First-principles data

Formula  Symmetry  Case  Method  Remark  Formation energy with Fermi level in mid gap [eV]
Hf3O3N2  Cm  Nb on Hf's site, site 2a at 0.73 0 0.88, in the growth that favours it most  r²SCAN with HSE06 band edges  further charges may be stable  0.41
Ba3W2O9  R-3c  Y at the Ba position, under the most favorable growth conditions for the defect  r²SCAN with HSE06 band edges  further charges may be stable  1.67
BiScO4  Cmmm  interstitial Sc, in equilibrium with the phases into which the crystal would decompose  r²SCAN with HSE06 band edges  -  1.23
BaZnAsF  P4/nmm  O at the F position, under the most favorable growth conditions for the defect  r²SCAN with HSE06 band edges  -  0.20
columbite-type MgV2O6  Pbcn  Si at the vanadium position, under the most favorable growth conditions for the defect  r²SCAN with HSE06 band edges  further charges may be stable  2.25
PbUO4  Pbcm  Pb on U's site, in the growth that favours it most  r²SCAN with HSE06 band edges  -  1.24
Ba2OSe  Pmn2_1  Co at the Ba position, 2a site (0, 0.07, 0), most favorable growth conditions for the defect  r²SCAN+rVV10 with HSE06 band edges  further charges may be stable  1.36
macedonite (PbTiO3)  -  Al at the Ti position, under the most favorable growth conditions for the defect  r²SCAN with HSE06 band edges  further charges may be stable  0.17
In2Ge2O7  Fd-3m  Ge interstitial, under the most favorable growth conditions for the defect  r²SCAN with HSE06 band edges  further charges may be stable  0.17
cubic Sc2O3  Ia-3  interstitial W, in the growth that favours it most  r²SCAN with HSE06 band edges  further charges may be stable  4.83
Ba3Sc4O9  R-3m  O interstitial, under the most favorable growth conditions for the defect  r²SCAN with HSE06 band edges  further charges may be stable  0.52
ordered Zr0.75Ti0.25O2  I-42m  Al at the Ti position, under the most favorable growth conditions for the defect  r²SCAN with HSE06 band edges  -  0.22
kermesite (Sb2OS2)  -  vanadium at the Sb position, most favourable growth environment for this defect, position 2i, (x, y, z) = (0.04, 0.67, 0.13)  r²SCAN+rVV10 with HSE06 band edges  further charges may be stable  1.46
Zn3BeO4  Pmn2_1  Zn interstitial, under the most favorable growth conditions for the defect  r²SCAN with HSE06 band edges  further charges may be stable  1.45
β-Ga2O3  -  Ir at the Ga position, most favourable growth environment for this defect, position 4i, (x, y, z) = (0.34, 0, 0.19)  r²SCAN with HSE06 band edges  further charges may be stable  0.45
Ba3ZnPtO6  R-3c  O interstitial, under the most favorable growth conditions for the defect  r²SCAN with HSE06 band edges  -  1.31
anatase (TiO2)  -  K at the Ti position, under the most favorable growth conditions for the defect  r²SCAN with HSE06 band edges  -  6.28
AgBi4F13  I-4  O on F's site, site 2c at 0 0.5 0.25, in the growth that favours it most  r²SCAN with HSE06 band edges  further charges may be stable  0.22
Hf2ON2  I4/mmm  C at the N position, under the most favorable growth conditions for the defect  r²SCAN with HSE06 band edges  -  2.45
BiMgVO5  P2_1/c  Li at the Mg position, under the most favorable growth conditions for the defect  r²SCAN with HSE06 band edges  -  0.59
Li2HfF6  P-31m  Sc at the Hf position, under the most favorable growth conditions for the defect  r²SCAN with HSE06 band edges  further charges may be stable  -1.06
Sr6SnO8  Fm-3m  Sb at the Sn position, under the most favorable growth conditions for the defect  r²SCAN with HSE06 band edges  further charges may be stable  -1.11
ordered CdTe0.75Se0.25  Pmm2  Mn at the Cd position, 1a site (0, 0, 0), most favorable growth conditions for the defect  r²SCAN+rVV10 with HSE06 band edges  further charges may be stable  0.33
orthorhombic LaScO3  Pnma  Sc-on-La antisite, under the most favorable growth conditions for the defect  r²SCAN with HSE06 band edges  -  1.32